Formula	Case	Theory	Remark	²⁹Si isotropic hyperfine coupling constant [MHz]	Anisotropic ²⁹Si hyperfine constant b (A∥ = a + 2b) [MHz]
Si	arsenic–sulfur complex (AsSi–SSi), charge 0, spin 1/2, about Cs symmetry, nucleus: Si with 4 Si at 2.35 to 2.36 Å, 3.84 Å from the atom with the most spin, mean of 2 alike	DFT-HSE06	the cell is far too small for this state; the isotropic part lacks core polarization	-19.7	-0.67
4H-SiC	complex of gallium incorporated on the silicon sublattice and vanadium incorporated on the silicon sublattice, 4H polytype, charge -1, spin 1/2, on the hexagonal site of Si and the quasi-cubic site of Si, about Cs symmetry, nucleus: Si with 4 C at 1.84 to 1.90 Å, 3.12 Å from the atom with the most spin, mean of 2 alike	DFT-HSE06	the isotropic part lacks core polarization	-26.3	-1.62